KGaOS (Pmc21) by DFT (r2SCAN) => average net Bader charge per K atom 0.83 e, average net Bader charge per Ga atom 1.64 e, average net Bader charge per O atom -1.35 e, average net Bader charge per S atom -1.12 e
K2 Mo1 O1 S3 (Pnma) by r2SCAN+rVV10 => average net Bader charge per K atom 0.85 e, average net Bader charge per Mo atom 1.92 e, average net Bader charge per O atom -0.98 e, average net Bader charge per S atom -0.88 e
Mg1 O24 S6 V3 (P1) by r2SCAN+U => average net Bader charge per Mg atom 1.80 e, average net Bader charge per V atom 2.18 e, average net Bader charge per S atom 4.14 e, average net Bader charge per O atom -1.38 e
Bi1 O8 Pa1 Si2 (I4̄m2) by DFT (r2SCAN) => average net Bader charge per Bi atom 2.16 e, average net Bader charge per Pa atom 3.12 e, average net Bader charge per Si atom 3.31 e, average net Bader charge per O atom -1.49 e
As3 Ge11 Si18 (P1) by DFT (r2SCAN) => average net Bader charge per Ge atom -0.17 e, average net Bader charge per Si atom 0.23 e, average net Bader charge per As atom -0.77 e
N3 Sc2 Zr1 (P3̄m1) by DFT (r2SCAN) => average net Bader charge per Sc atom 1.83 e, average net Bader charge per Zr atom 2.10 e, average net Bader charge per N atom -1.92 e
Co1 Hf2 Nb1 (P4/mmm) by DFT (r2SCAN) => average net Bader charge per Hf atom 1.00 e, average net Bader charge per Nb atom -0.62 e, average net Bader charge per Co atom -1.39 e
Co3 Cu3 Te8 (R3̄m) by DFT (r2SCAN) => average net Bader charge per Cu atom 0.19 e, average net Bader charge per Co atom 0.19 e, average net Bader charge per Te atom -0.14 e
O1 Ta6 (C2/m) by DFT (r2SCAN) => average net Bader charge per Ta atom 0.24 e, average net Bader charge per O atom -1.43 e
Ca1 Mg1 Zn1 (Pnma) by DFT (r2SCAN) => average net Bader charge per Ca atom 1.31 e, average net Bader charge per Mg atom 1.07 e, average net Bader charge per Zn atom -2.38 e
Gd2Ir3Ge5 (Ibam) by DFT (r2SCAN) => average net Bader charge per Gd atom 1.66 e, average net Bader charge per Ir atom -1.20 e, average net Bader charge per Ge atom 0.06 e
MnSn(BO3)2 (R-3) by r2SCAN+U => average net Bader charge per Mn atom 1.61 e, average net Bader charge per Sn atom 2.65 e, average net Bader charge per B atom 2.42 e, average net Bader charge per O atom -1.52 e